Simulation summary

When the (10-11) face of rhombohedral Cu$_{4}$Pt [R-3m] (film 6.8 angstroms in thickness) is calculated with revPBE (remark: doubtful: the k-mesh, or the interpolation on it, may be too coarse), the density of states within about 0.2 eV of the Fermi level is 0.392 states/eV per atom.
When orthorhombic Ni$_{3}$FeB$_{2}$ [Fmm2] is calculated with LDA (remark: not the ground state), the density of states within about 0.2 eV of the Fermi level is 0.780 states/eV per atom, the spin polarisation near the Fermi level is -29.84 % and the largest spin moment on one atom is 1.929 μB.
We ran LDA on rhombohedral GST-124 [R-3m] (remark: doubtful) and found that its density of states within about 0.2 eV of the Fermi level is 0.341 states/eV per atom.
When the (001) face of gamma-CuTi (film 11.7 angstroms in thickness) is calculated with r2SCAN, the density of states within about 0.2 eV of the Fermi level is 1.045 states/eV per atom.
When the (010) face of orthorhombic MoW$_{2}$ [Fmmm] (film 8.9 angstroms in thickness) is calculated with PBEsol, the density of states within about 0.2 eV of the Fermi level is 0.840 states/eV per atom.
We ran LDA on a two-dimensional crystal of trigonal VAsBr [P3m1] (2 monolayers) and found that its density of states within about 0.2 eV of the Fermi level is 0.894 states/eV per atom, its spin polarisation near the Fermi level is 14.17 % and its largest spin moment on one atom is 0.684 μB.
When the (010) face of orthorhombic TiZrSi$_{4}$ [Pmmn] (film 7.2 angstroms in thickness) is calculated with PBEsol (remark: doubtful), the density of states within about 0.2 eV of the Fermi level is 0.359 states/eV per atom.
We ran LDA on a (100) thin film of manganese monophosphide (thickness ≈ 8 Å) and found that its density of states within about 0.2 eV of the Fermi level is 1.011 states/eV per atom.
We ran PBEsol on the (110) face of L10 NiPt [P4/mmm] (film 7.6 angstroms in thickness) and found that its density of states within about 0.2 eV of the Fermi level is 2.103 states/eV per atom.
When the (001) face of cubic nickel sulphide [Fm-3m] (film 14.0 angstroms in thickness) is calculated with LDA, the density of states within about 0.2 eV of the Fermi level is 0.785 states/eV per atom.
We ran PBE on the (11-20) face of rhombohedral NbTi$_{2}$ZrN$_{4}$ [R3m] (film 7.7 angstroms in thickness) and found that its density of states within about 0.2 eV of the Fermi level is 0.493 states/eV per atom.
When the (11-20) face of trigonal CuAl$_{2}$ [P-3m1] (film 7.1 angstroms in thickness) is calculated with r2SCAN+rVV10 (remark: doubtful), the density of states within about 0.2 eV of the Fermi level is 0.466 states/eV per atom.
When orthorhombic WGeSi [Cmmm] is calculated with revPBE, the density of states within about 0.2 eV of the Fermi level is 0.172 states/eV per atom.
We ran PBE+D3(BJ) on the (10-11) surface of LaCu2 [P6/mmm] (13.2 Å film) and found that its density of states within about 0.2 eV of the Fermi level is 0.768 states/eV per atom.
When the (111) face of CaF2-type cobalt disilicide (film 18.4 angstroms in thickness) is calculated with PBE, the density of states within about 0.2 eV of the Fermi level is 0.476 states/eV per atom.
We ran r2SCAN on the (10-10) surface of NiAs-type SnCu [P63/mmc] (14.2 Å film) (remark: doubtful) and found that its density of states within about 0.2 eV of the Fermi level is 0.346 states/eV per atom.
When the (11-20) surface of HfZrN2 [P-6m2] (6.3 Å film) is calculated with PBEsol, the density of states within about 0.2 eV of the Fermi level is 0.584 states/eV per atom.
When the (11-20) surface of CoCu [P-6m2] (6.1 Å film) is calculated with PBEsol, the density of states within about 0.2 eV of the Fermi level is 1.137 states/eV per atom, the spin polarisation near the Fermi level is -71.90 % and the largest spin moment on one atom is 1.811 μB.
When rutile vanadium(IV) oxide [P4$_{2}$/mnm] is calculated with revPBE, the density of states within about 0.2 eV of the Fermi level is 0.473 states/eV per atom, the spin polarisation near the Fermi level is 98.84 % and the largest spin moment on one atom is 1.045 μB.
When the (11-20) face of rhombohedral NiCoSi$_{4}$ [R-3m] (film 7.5 angstroms in thickness) is calculated with PBEsol, the density of states within about 0.2 eV of the Fermi level is 0.382 states/eV per atom.
When the (110) face of tetragonal VZrC$_{2}$ [P4/mmm] (film 8.9 angstroms in thickness) is calculated with PBE, the density of states within about 0.2 eV of the Fermi level is 0.363 states/eV per atom.
We ran WC on the (100) face of tetragonal VHfO$_{4}$ [P-42$_{1}$m] (film 4.7 angstroms in thickness) and found that its density of states within about 0.2 eV of the Fermi level is 0.454 states/eV per atom and its largest spin moment on one atom is 0.939 μB.
We ran PBEsol on the (001) face of monoclinic CoRh [C2/m] (film 7.9 angstroms in thickness) and found that its density of states within about 0.2 eV of the Fermi level is 1.454 states/eV per atom, its spin polarisation near the Fermi level is -32.60 % and its largest spin moment on one atom is 1.922 μB.
When the (010) face of orthorhombic Fe$_{3}$Mn [Cmmm] (film 6.0 angstroms in thickness) is calculated with r2SCAN, the density of states within about 0.2 eV of the Fermi level is 1.014 states/eV per atom, the spin polarisation near the Fermi level is -61.25 % and the largest spin moment on one atom is 3.537 μB.
When the (101) face of tetragonal BiNa [P4/mmm] (film 14.1 angstroms in thickness) is calculated with PBE, the density of states within about 0.2 eV of the Fermi level is 0.388 states/eV per atom.
When the (100) face of tetragonal BiCuOTe [P4/nmm] (film 6.0 angstroms in thickness) is calculated with PBE+rVV10L (remark: doubtful), the density of states within about 0.2 eV of the Fermi level is 0.141 states/eV per atom.
We ran PBEsol on the (001) surface of NiCoB2 [P21/m] (5.3 Å film) and found that its density of states within about 0.2 eV of the Fermi level is 0.662 states/eV per atom.
We ran LDA on the (110) surface of MoGeSi [I4mm] (11.5 Å film) and found that its density of states within about 0.2 eV of the Fermi level is 0.524 states/eV per atom.
When a sheet of monoclinic HfTaS2Se2 [P2/m] (2-layer) is calculated with PBE+D3(BJ), the density of states within about 0.2 eV of the Fermi level is 0.359 states/eV per atom.
When the (110) surface of TiMoSi4 [F222] (8.1 Å film) is calculated with PBE, the density of states within about 0.2 eV of the Fermi level is 0.516 states/eV per atom.
When the (110) face of white tin (elemental tin) (film 10.3 angstroms in thickness) is calculated with PBE, the density of states within about 0.2 eV of the Fermi level is 0.622 states/eV per atom.
We ran PBE+D3(BJ) on a two-dimensional crystal of orthorhombic vanadium oxymonochloride [Pmmn] (1 layer thick) and found that its density of states within about 0.2 eV of the Fermi level is 0.758 states/eV per atom, its spin polarisation near the Fermi level is 100 % and its largest spin moment on one atom is 1.879 μB.